DFT-PBE run on In₃O₄ (Fd-3m) finished: density of states within about 0.4 eV of the Fermi energy = 0.187 states/eV per atom, Hill shear modulus = 35.71 GPa, Young's modulus (Voigt–Reuss–Hill average) = 97.56 GPa, Poisson's ratio νH in the Hill approximation = 0.366, vL (polycrystal) = 5.072 km s⁻¹, polycrystalline transverse sound velocity = 2.333 km s⁻¹